Simulation summary

| crystal | case | method | remark | result |
|---|---|---|---|---|
| bare ruthenium(0001) | reaction Ru(PhEt)(Et-chd) → Ru(PhEt)* + Et-chd* (Ru(PhEt)(Et-chd) = (1-ethyl-1,4-cyclohexadiene)(ethylbenzene)ruthenium) at a full inhibitor layer of (dimethylamino)trimethylsilane (bound by SiMe3(NMe2) → SiC5H14N* + ½ H2; 1.9 per nm²), 1.57 nm² of surface per supercell | rev-vdW-DF2//r2SCAN+rVV10 | not checked against measurements; from a constrained structure, not a true saddle; the inhibitors move aside, over an unknown barrier | transition-state energy referenced to the reactants at infinite separation 2.37 eV; activation barrier from the adsorbed state 2.56 eV; increase in TS energy caused by the inhibitor, relative to the uninhibited surface, each at its best site 4.03 eV |
| amorphous In-Ga-Zn oxide (In:Ga:Zn = 1:1:4) | O atom (neighbours Zn at 1.86 Å (which has 4 O), Zn at 1.89 Å (4 O), In at 2.08 Å (5 O)), defect-free, quenched sample 4, 1 eV broadening, energy scale calibrated to ZnO's measured peak | r2SCAN with a full core hole | not checked against measurements; a learned potential made the glass | cross section at the 1st of 3 maxima in the O K-edge NEXAFS spectrum 0.83 Mb; σ_abs at O K-edge peak 2 of 3 0.89 Mb; O K-edge XANES peak cross-section (peak 3 of 3) 0.36 Mb |